DFT results

SiH3CH3 adsorbed on Si-terminated IrSi(011) (axes b < a < c) precovered with 2.5 CH2CHCH2 per nm², supercell area of 1.57 nm² | rev-vdW-DF2 (remark: this method missed its lab check on clean surfaces) | adsorbate binding energy (negative = attractive) -0.30 eV
SiHCl3 adsorbed on Si-terminated C54-TiSi2(111) precovered with 1.7 C6H6 per nm², 1.82 nm² cell | optB88-vdW//rev-vdW-DF2 (remark: the same calculation in rev-vdW-DF2 missed its lab check on clean surfaces; an adsorbed state may be short-lived) | adsorbate binding energy (negative = attractive) -0.67 eV
atomic N adsorbed on hydroxylated tetragonal SrTiO3(001), SrO-ended, with 3.3 OH that bridge two Sr and 3.3 lattice OH per nm², coverage 0.83 per nm² | HSE06-D3//r²SCAN+rVV10 (remark: not checked against measurements; the real surface's reconstruction is left out; the surface is metastable, as it has a lower form; a bond of the surface opens) | electronic adsorption energy ΔE_ads, exothermic negative -1.83 eV | adsorption energy with respect to 1/2 N2(g) 3.08 eV
dicobalt hexacarbonyl tert-butylacetylene adsorbed on fluorinated bixbyite In2O3(111), with 3.4 bridging F per nm², molecular adsorption, coverage 0.56 nm⁻² | ωB97M-V//r²SCAN+rVV10 (remark: not checked against measurements) | electronic adsorption energy ΔE_ads, exothermic negative -1.17 eV
OH adsorbate on the clean (110) surface of niobium, molecular adsorption, coverage 0.81 nm⁻² | r²SCAN+rVV10 (remark: this method missed its lab check) | electronic adsorption energy ΔE_ads, exothermic negative -5.20 eV
W(NtBu)2(NMe2)2 adsorbed on hydroxylated β-Ga2O3(010), with 5.8 terminal OH and 5.8 bridging OH per nm², molecular adsorption, coverage 0.49 nm⁻² | RPBE-D3//r²SCAN+rVV10 (remark: not checked against measurements; at best metastable, as a reacted form is lower in r2SCAN+rVV10) | electronic adsorption energy ΔE_ads, exothermic negative -1.26 eV
atomic I adsorbed on Si-terminated CoSi2(111) precovered with 6.3 CH2CHCH2 per nm², 1.12 nm² cell | optB88-vdW//rev-vdW-DF2 (remark: the same calculation in rev-vdW-DF2 missed its lab check on clean surfaces; the surface itself rearranges; the layer rearranges into a higher form than its reference, and a lower one may exist; the search may have missed a lower arrangement of the layer) | adsorbate binding energy (negative = attractive) -1.80 eV | change in E_ads with respect to the pristine surface (positive = less strongly bound) 0.66 eV
F adatom on Rh(111) precovered with 9.9 F atoms per nm², supercell area of 1.01 nm² | rev-vdW-DF2 (remark: this method missed its lab check on clean surfaces) | adsorbate binding energy (negative = attractive) -3.05 eV | change in E_ads with respect to the pristine surface (positive = less strongly bound) 0.72 eV
N₂H₄ on Cp-precovered Ir(211) (1.6 Cp/nm²), slab cell with a surface area of 1.82 nm² | rev-vdW-DF2 (remark: this method missed its lab check on clean surfaces) | adsorbate binding energy (negative = attractive) -1.63 eV
TaI5 adsorbed on Si-terminated TaSi2(10-12) precovered with 3.9 N(CH3)2 per nm², 1.53 nm² cell | r²SCAN+rVV10//rev-vdW-DF2 (remark: the same calculation in rev-vdW-DF2 missed its lab check on clean surfaces; an adsorbed state may be short-lived; it may split as it lands) | adsorbate binding energy (negative = attractive) -0.96 eV
(CH3)2NNH2(ads) on Ru(0001) (1.9 CH3C5H4/nm² preadsorbed), supercell area of 1.59 nm² | RPBE//rev-vdW-DF2 (remark: the same calculation in rev-vdW-DF2 missed its lab check on clean surfaces) | adsorbate binding energy (negative = attractive) 0.19 eV
H2O adsorbed on Mo(110) precovered with 2.3 (EtCp) per nm², 1.75 nm² cell | RPBE//rev-vdW-DF2 (remark: the same calculation in rev-vdW-DF2 missed its lab check on clean surfaces) | adsorbate binding energy (negative = attractive) 0.39 eV
CH3CHNCH3 adsorbed on Al/Cu-terminated θ-CuAl2(101) | rev-vdW-DF2 (remark: this method missed its lab check) | adsorbate binding energy (negative = attractive) -1.35 eV | formation energy relative to CH4(g), NH3(g) and H2(g) 2.11 eV
W(CO)6 on GaN(0001) terminated by a 3:1 mix of NH2 and NH3 on the top Ga atoms, molecular adsorption, coverage 0.95 nm⁻² | RPBE-D3//r²SCAN+rVV10 (remark: not checked against measurements; the slab has an unscreened polarization field) | electronic adsorption energy ΔE_ads, exothermic negative -0.43 eV
adsorbed AlH(CH3)F on Al/Ru-terminated RuAl(110) | rev-vdW-DF2 (remark: this method missed its lab check; some starts fell apart, so it may be short-lived) | adsorbate binding energy (negative = attractive) -2.78 eV | formation energy ΔEf with respect to solid aluminum and gaseous CH4, HF and H2 -3.06 eV
WO2Cl2 on Si-terminated tetragonal WSi2(112) with 5.6 preadsorbed I atoms per nm², supercell area of 1.24 nm² | optB88-vdW//rev-vdW-DF2 (remark: the same calculation in rev-vdW-DF2 missed its lab check on clean surfaces; the surface itself rearranges; the layer rearranges into a lower form than its reference; an adsorbed state may be short-lived; may include a further rebuilding of the surface) | adsorbate binding energy (negative = attractive) -1.22 eV
BCl3 + bare diamond(100)-(2×1) symmetric-dimer system, molecular adsorption, coverage 0.99 nm⁻² | r²SCAN+rVV10 (remark: this method missed its lab check; a lower magnetic state wasn't used; at best metastable, as a reacted form is lower in r2SCAN+rVV10) | electronic adsorption energy ΔE_ads, exothermic negative -0.42 eV
adsorbed CH3 on the Al/Sc-terminated (111) surface of Al3Sc at a cyclopentadienyl precoverage of 3.0 nm⁻², supercell area of 2.03 nm² | RPBE//rev-vdW-DF2 (remark: the same calculation in rev-vdW-DF2 missed its lab check on clean surfaces; the surface itself rearranges; may include a further rebuilding of the surface) | adsorbate binding energy (negative = attractive) -1.37 eV
CH3 on aluminum-terminated D0₂₃-structured ZrAl3(110) | r²SCAN+rVV10//rev-vdW-DF2 (remark: the same calculation in rev-vdW-DF2 missed its lab check) | adsorbate binding energy (negative = attractive) -2.03 eV | formation energy with CH4(g) and H2(g) as reference states 0.31 eV
NH3* on Al/Co-terminated CoAl(110) precovered with 6.6 Al(CH3)/nm², supercell area of 0.91 nm² | RPBE//rev-vdW-DF2 (remark: the same calculation in rev-vdW-DF2 missed its lab check on clean surfaces) | adsorbate binding energy (negative = attractive) 0.34 eV | change in E_ads with respect to the pristine surface (positive = less strongly bound) 0.84 eV
SiH3N(CH3)2 adsorbed on Ni/Si-terminated NiSi(111) precovered with 3.5 N(CH3)2 per nm², 1.16 nm² cell | rev-vdW-DF2 (remark: this method missed its lab check on clean surfaces; an adsorbed state may be short-lived) | adsorbate binding energy (negative = attractive) -0.37 eV
TaCl5 + bare rutile TiO2(110) system, molecular adsorption, coverage 0.87 nm⁻² | r²SCAN+rVV10 (remark: not checked against measurements; depends on the slab's thickness; at best metastable, as a reacted form is lower in r2SCAN+rVV10) | electronic adsorption energy ΔE_ads, exothermic negative -0.88 eV
Al(Me-amd)Cl2 on the Al-terminated Ni2Al3(10-11) surface, Me-amd: N,N'-dimethylacetamidinate | optB88-vdW//rev-vdW-DF2 (remark: the same calculation in rev-vdW-DF2 missed its lab check) | adsorbate binding energy (negative = attractive) -2.84 eV | formation energy w.r.t. Al(s) + CH4(g) + NH3(g) + HCl(g) + H2(g) -2.25 eV
HF adsorbed on F-precovered (8.9 nm⁻²) Si-terminated Mo3Si(110), supercell area of 1.35 nm² | optB88-vdW//rev-vdW-DF2 (remark: the same calculation in rev-vdW-DF2 missed its lab check on clean surfaces; the surface itself rearranges) | adsorbate binding energy (negative = attractive) -0.91 eV
GaMe3 adsorbed on fluorinated wurtzite ZnO(0001), with 5.6 bridging F per nm², molecular adsorption, coverage 0.92 nm⁻² | rev-vdW-DF2//r²SCAN+rVV10 (remark: not checked against measurements; the slab has an unscreened polarization field) | electronic adsorption energy ΔE_ads, exothermic negative -0.93 eV
Al(CH3)2Cl* on Al/Ni-terminated NiAl(110) precovered with 3.2 PF3/nm², supercell area of 0.94 nm² | rev-vdW-DF2 (remark: this method missed its lab check on clean surfaces; it may split as it lands) | adsorbate binding energy (negative = attractive) -0.81 eV | change in E_ads with respect to the pristine surface (positive = less strongly bound) 0.35 eV
SiH2I2 adsorbed on the Ru/Si-terminated (110) facet of RuSi with CsCl-type structure at an Si precoverage of 14.4 per nm², supercell area of 0.97 nm² | RPBE//rev-vdW-DF2 (remark: the same calculation in rev-vdW-DF2 missed its lab check on clean surfaces) | adsorbate binding energy (negative = attractive) 0.22 eV
Ta(CH3)3Cl2* on Al-terminated Al3Ta(110) precovered by C2H5* at 5.0 nm⁻², supercell area of 1.4 nm² | rev-vdW-DF2 (remark: this method missed its lab check on clean surfaces) | adsorbate binding energy (negative = attractive) -0.43 eV
AlCl adsorbed on Al/Rh-terminated RhAl(110) precovered with 5.9 Cl per nm², 1.01 nm² cell | rev-vdW-DF2 (remark: this method missed its lab check on clean surfaces; an adsorbed state may be short-lived) | adsorbate binding energy (negative = attractive) -2.47 eV | change in E_ads with respect to the pristine surface (positive = less strongly bound) 0.56 eV
SiMe3(NMe2) adsorbed on hydroxylated α-Al2O3(1-102), with 4.1 terminal OH and 4.1 bridging OH per nm², molecular adsorption, coverage 0.82 nm⁻² | r²SCAN+rVV10 (remark: not checked against measurements) | electronic adsorption energy ΔE_ads, exothermic negative -0.82 eV
pyridine adsorbed on AlN(0001), with OH on three in four of the top Al atoms and H2O on the rest, coverage 1.00 per nm², intact | rev-vdW-DF2//r²SCAN+rVV10 (remark: not checked against measurements; the slab has an unscreened polarization field; the surface is metastable, as it has a lower form) | electronic adsorption energy ΔE_ads, exothermic negative -0.55 eV
MoO2Cl2 adsorbed on bare GaSb(110), coverage 0.63 per nm², intact | ωB97M-V//r²SCAN+rVV10 (remark: the same calculation in r2SCAN+rVV10 missed its lab check) | electronic adsorption energy ΔE_ads, exothermic negative -1.23 eV